Simulation summary

Within HISS, ordered Hf2In0.5Ga0.5N (11-20) [P-6m2] (6.4 Å film) (remark: doubtful) is found to have a work function φ of 3.38 eV.